DFT results

ZnN$_6$ [P2$_1$/c, #14], -0.75% uniaxial strain along [010]; HSE06+D3(BJ); cell volume per atom 13.8 Å^3/atom